Calculated properties

r2SCAN meta-GGA gives K2ThS3 [C2/m] a lattice thermal conductivity in its best direction at 300 K by the Boltzmann equation in r2SCAN of 2.34 W/(m K).
a photodiode's simulation (drift-diffusion, with HSE06's gap and AMSET on r²SCAN's bands) gives Mg3SeS2 [Cc, #9] a photodiode bandwidth of 20.17 GHz, a bandwidth-efficiency product of 20.17 GHz, a saturation current density of 1330.9 A/cm² and a quantum efficiency at 213 nm of 100 %.
an optimally tuned hybrid (PBE-based) gives ZnMg2As2 [P3m1, #156] a tuned share of exact exchange at short range of 27.4 % and a spread of the Wannier function that it's tuned on of 3.50 Å².
r2SCAN meta-GGA gives SrP2 [P21/c] a shear modulus of 27 GPa and a Young's modulus of 67 GPa.